Computed values

With r²SCAN, we obtain for a neutral vacant Cu site (VCu) in Sc-Pd-Cu-Ga compound Sc4PdCu2Ga (R-3m) (32-atom supercell, elemental reference states) a defect formation enthalpy ΔHf of 0.99 eV.